Calculated properties

With DFT-PBE, we obtain for a HfVO₄(010) slab (space group Pc, monoclinic) (14.8 Å thick) a valence band maximum below the vacuum level of 4.75 eV.
Calculations on a neutral Ta vacancy in Li2TaNbO6 (space group R3) (40-atom cell) with DFT-PBE yield an avg. 1NN radial relaxation around the defect (+ outward, − inward) of 0.305 Å and a max. displacement of host atoms of 0.682 Å.
Calculations on a Zr_Ti center in TiSi (space group Cmmm, orthorhombic) (doped with 6.25% zirconium) with DFT (LDA) yield an electronic DOS in a window of about ±0.4 eV centered on the Fermi energy of 0.583 states/eV per atom.
With SevenNet-0 (machine-learned potential), we obtain for Y₂GeSiO₇ (space group Cm, monoclinic) a K0 of 129 GPa.
With DFT-PBEsol, we obtain for Ca₂Si₂As₃Br₃ (space group Cm, monoclinic) a smallest interatomic separation of 2.297 Å.
Calculations on InAl2GaO6 (space group Cm) with SevenNet-0 (machine-learned potential) yield a ΔEf of -2.36 eV atom⁻¹.
Calculations on a neutral Cd vacancy (site 2 of 4) in Cd3HgZnSe5 (space group Cm) (40-atom cell) with DFT (LDA) yield a computed largest energy gap near the Fermi level of 0.230 eV and a computed E_LUMO − E_HOMO of 0.000 eV.
Calculations on InAl4P5 (space group R3m) with DFT-PBEsol yield a computed electronic band gap of 1.00 eV.
Calculations on a B1 NaH(110) slab (6.8 Å thick) with DFT-PBE yield a film thickness measured between the outermost atomic centers of 4.971 Å and a smallest interatomic separation of 2.286 Å.
With DFT-PBE, we obtain for Cu₂Sb (space group P4/nmm, tetragonal) (ε_biaxial = -1.5%, strain plane (001)) a lattice parameter a of 3.972 Å and a lattice constant c of 6.237 Å. As measured, unstrained Cu2Sb (Cu2Sb type, P4/nmm) has a = 4, c = 6.1 Å.
With DFT-PBE, we obtain for a MoAlB MAB phase(001) slab (space group Cmcm, orthorhombic) (7.7 Å thick) (remark: doubtful: it includes the strain energy of another functional's geometry) a surface energy σ of 2.77 J m⁻².
Calculations on the (110) surface of SnWO4 (space group I41md) (4.8 Å film) with DFT-PBEsol (remark: doubtful: the cells may differ in a second way, such as a distortion that only some of them made, so their differences needn't come from the stated change) yield a valence band maximum below the vacuum level of 6.30 eV.